First-principles data

HISS gives interstitial H near the Ge(001)/GeO2 interface (2.4 Å into the amorphous GeO2 from interface 1, bonded to 1 O at charge +1, bonded to 1 O at charge -1) (remark: one site in one model; the H stays a proton, with its electrons on the stack's own atoms; the same calculation in HSE06 missed its lab check) a (0/-1) charge transition level above the Ge VBM of 0.26 eV.
HISS gives a near-interface Ge dangling bond backed by three Ge, Al2O3 on Ge(001) (0.5 Å into the Ge from interface 2, the lower (001) face of Ge against Al2O3) (remark: one site in one model; the same calculation in HSE06 failed its lab check on Si and SiC) a (0/-1) charge transition level above the Ge VBM of 0.36 eV.